Calculated properties

| Compound | System | Functional | Remark | Harmonic normal-mode frequency [cm⁻¹] |
|---|---|---|---|---|
| hydroxylated (101) face of α-cristobalite SiO2 with 4.9 OH nm⁻² present as single silanols | band of the O-H stretch of OH bonded to B (one mode per cell) at the reacting site before the step B-O-H* + Hf(NMe2)4 → B-O-Hf(NMe2)3* + HNMe2 (earlier: BCl3 binds at O-H and loses Cl as HCl, then H2O replaces the grafted group's Cl with OH, releasing HCl (twice)), in-plane cell area of 1.6 nm² | PBEsol | such values missed their lab check in r2SCAN+rVV10 | 3706 |